Simulation summary

Task: estimate the r2SCAN+D3(BJ)-ATM result for a neutral O interstitial defect (O_i) in cubic Al2Yb [Fd-3m, #227] (supercell size: 24 atoms) (remark: doubtful: the average over energy may be far from the value at the Fermi level itself, and can even change the other way).
Answer: electronic density of states near the Fermi level (within about 0.4 eV) 2.921 states/eV per atom

Q: What does DFT-LDA give for a 2D sheet of monoclinic CuNiS4 [C2/c, #15] (2L) (remark: doubtful: the average over energy may be far from the value at the Fermi level itself, and can even change the other way)?
A: The electronic density of states near the Fermi level (within about 0.2 eV) is 0.586 states/eV per atom.

Task: estimate the DFT (PBEsol) result for S-site As (As_S) (site 2 of 2) in orthorhombic CdHgS2 [Pmc2_1, #26] (1/16 substitution).
Answer: calculated electronic gap between occupied and empty levels 0.000 eV

Task: estimate the DFT-LDA result for Mg-site Ir (Ir_Mg) in ilmenite-type MgO3Si (1/14 substitution) (remark: doubtful: differences from other cells or methods may come from unequal k-meshes, smearings or other settings).
Answer: highest spin magnetic moment among all atomic sites 0.706 Bohr magnetons

Task: estimate the r2SCAN meta-GGA result for Ge substituting for Bi in Sr3Bi2 [P-3m1] (1 in 12).
Answer: calculated largest E_g near the Fermi energy 0.357 eV and calculated electronic gap between occupied and empty levels 0.041 eV

Task: estimate the BLYP result for the (11-20) face of hexagonal CCrMo2N2 [P-6m2, #187] (4.2 Å thick layer).
Answer: electronic density of states near the Fermi level (within about 0.2 eV) 0.694 states/eV per atom

Task: estimate the r2SCAN+rVV10 result for the (11-20) face of trigonal Co2La6Rh [P-31m, #162] (13.9 Å thick layer).
Answer: E_surf 0.99 J/m^2

Task: estimate the r2SCAN+rVV10 result for the (11-20) face of hexagonal CrRh3 [P-6m2, #187] (6.6 Å thick layer) (remark: doubtful).
Answer: vacuum work function 4.29 eV

Q: What does HSE06 hybrid DFT give for monoclinic Mo2SeTe3 [P2/m, #10]?
A: The electron effective mass m* is 0.53 m0.

Q: What does r2SCAN+rVV10 give for the (001) face of cementite-type CCr3 (4.5 Å thick layer)?
A: The electronic density of states near the Fermi level (within about 0.2 eV) is 0.671 states/eV per atom.

Q: What does DFT (PBEsol) give for Co-site Ni (Ni_Co) in orthorhombic CoLaPdSb2 [Cmme, #67] (1/6 substitution)?
A: The substitution energy is -0.28 eV.

Q: What does r2SCAN meta-GGA give for F-site O (O_F) (2-fold site) in rhombohedral AgF6NaTl2 [R3, #146] (1/18 substitution)?
A: The substitution energy is 2.71 eV.

Q: What does MS-PBEl give for a neutral missing Ni atom (v_Ni) (next to 4 Co, 6 Fe and 2 Ni) in monoclinic Co3Fe4Ni3 [Pm, #6] (relative to the pure elements, supercell of 40 atoms) (remark: doubtful: it includes the strain energy of another functional's geometry)?
A: The defect formation energy is 1.10 eV.

Task: estimate the vdW-DF-cx result for Cu-site Sb (Sb_Cu) in hexagonal Cu3Sn [P6_3/mmc, #194] (1/18 substitution).
Answer: electronic density of states near the Fermi level (within about 0.4 eV) 0.291 states/eV per atom

Q: What does DFT-LDA give for hexagonal BaPtZn [P6_3/mmc, #194] (remark: doubtful: it includes the strain energy of another functional's geometry)?
A: The E_f is -0.57 eV atom⁻¹.

Q: What does r2SCAN meta-GGA give for a neutral missing Ni atom (v_Ni) (10-fold site) in monoclinic Fe4Ni8Y [C2/m, #12] (supercell size: 26 atoms)?
A: The electronic density of states near the Fermi level (within about 0.4 eV) is 0.751 states/eV per atom, the spin polarization near the Fermi level is -55.36 %, the total magnetic moment per cell is 32.55 Bohr magnetons and the highest spin magnetic moment among all atomic sites is 2.978 Bohr magnetons.